Simulation summary

* ScBe₃As₃ (R-3, #148): r²SCAN+SOC depth of the split-off band below the valence-band maximum 0.34 eV, energy separation of the spin-split valence bands 0.00 meV, valence-band spin-splitting strength α_v 0.00 eV Å, conduction-band spin splitting Δ_c 0.00 meV, SOC-induced spin-splitting parameter α (conduction band) 0.00 eV Å
* Li₂Mg[B₆O₇(OH)₆]₂·2H₂O (P-1, #2): r²SCAN+rVV10 lithium electric field gradient (V_zz) 0.138 ×10²¹ V/m², η_Q(Li) 0.58, unsigned quadrupole coupling constant (QCC) of Li 0.134 MHz, highest Li NQR frequency 0.071 MHz, magnesium electric field gradient (V_zz) 1.93 ×10²¹ V/m², η_Q(Mg) 0.57
* Ti2F13 (P-1): r²SCAN+rVV10 ΔE_f -2.33 eV atom⁻¹
* (NH₄)₂V(NH₃)Cl₅ (Pnma, #62): r²SCAN+U+rVV10 electron effective mass for density of states calculations 6.0 m_e, electron effective density of states (Nc) at room temperature 3.7e+20 per cm³, splitting between the lowest CB and the next like-spin CB 0.00 eV, m_h* (DOS) 17 m_e, 300 K effective density of valence-band states N_V 1.7e+21 per cm³, VB1–VB2 splitting in the spin channel of the VBM 0.00 eV
* Li4CuOsO6 (C2): r²SCAN+U Cu 3d orbital occupancy per atom 9.2, Cu 3d-band center vs. VBM (occupied states) -3.82 eV, Os 5d orbital occupancy per atom 5.1, Os 5d-band center vs. VBM (occupied states) -5.34 eV, O 2p orbital occupancy per atom 5.1, O 2p-band center vs. VBM (occupied states) -3.66 eV
* HfRuGa₅ (P4/mmm, #123): r2SCAN interband contribution to ε_2 at 3 eV 14, interband contribution to ε_2 at 5 eV 10
* Nb₆CrRu (I4/mmm, #139): r2SCAN resistivity–mean free path product along the worst axis 14.5 ×10⁻¹⁶ Ω m²
* Mg14ZrAl (Amm2): r2SCAN resistivity–mean free path product along the worst axis 21.7 ×10⁻¹⁶ Ω m²
* CsSrPuCl₆ (P-31c, #163): r²SCAN+U cesium electric field gradient (V_zz) -1.05 ×10²¹ V/m², η_Q(Cs) 0.43, unsigned quadrupole coupling constant (QCC) of Cs 0.087 MHz, highest Cs NQR frequency 0.018 MHz, strontium electric field gradient (V_zz) 1.83 ×10²¹ V/m², η_Q(Sr) 0.28
* Tl₃Ga₉O₂S₁₃ (P-6, #174): r2SCAN volume 22.2 Å³ per atom
* LaRhGe2Si (I4mm): r2SCAN La 5d orbital occupancy per atom 2.2, lanthanum 5d band centre (filled states only, Fermi level at zero) -3.19 eV, La 4f orbital occupancy per atom 0.2, lanthanum 4f band centre (filled states only, Fermi level at zero) -1.85 eV, Rh 4d orbital occupancy per atom 8.4, rhodium 4d band centre (filled states only, Fermi level at zero) -3.18 eV
* CaBi4Cu3O12 (Im-3): r²SCAN+U mean Bader charge on calcium atoms 1.65 e, mean Bader charge on bismuth atoms 2.24 e, mean Bader charge on copper atoms 1.15 e, mean Bader charge on oxygen atoms -1.17 e